(1 0 0) Sr2B2O5 surface in P21/c, outermost layer O, subsurface Sr and O by r2SCAN meta-GGA -> surface energy γ 0.6 J m-2
W3Al8 in C2/m, (31-2) surface, ending in W3Al8 over W3Al8 by r2SCAN meta-GGA -> surface energy γ 1.9 J m-2
SrVO2(PO4) in P21/c, (0 1 0) surface, outermost layer O, subsurface Sr, O and O by r2SCAN meta-GGA -> surface energy γ 0.6 J m-2
(1 1 0) MnTiF6 surface in Fm-3m, outermost layer 2 F, subsurface MnTiF2 by r²SCAN+U -> surface energy γ 0.6 J m-2
(1 1 0) Sc2Cr3Si4 surface in P41212, outermost layer Sc4CrSi4, subsurface 2 Si by r2SCAN meta-GGA -> surface energy γ 1.7 J m-2
SnS in Cmc21, (010) surface, ending in Sn over S by r²SCAN+rVV10 -> surface energy γ 0.3 J m-2
(1 1 0) Cu7Ge surface in Fm-3m, outermost layer half a layer of Cu, subsurface Cu3Ge by r2SCAN meta-GGA -> surface energy γ 1.6 J m-2
(1 1 1) NbRu2Ir surface in P4/mmm, outermost layer NbRu2Ir, subsurface NbRu2Ir by r2SCAN meta-GGA -> surface energy γ 2.6 J m-2